When the gas-phase reaction Pb(OMe)4 → Pb(OMe)3 + OMe is calculated with PBE0-D3(BJ), the R(Pb-O_LG) in the reactant, LG = leaving group is 2.058 Å, the Wiberg-Mayer bond order to the leaving group (total) is 0.70, the relaxed force constant of the bond that breaks is 253 N/m, the total Bader charge of the departing ligand in the reactant complex is -0.51 e and the D$_{e}$ (frozen fragment geometries) is 193 kJ mol⁻¹.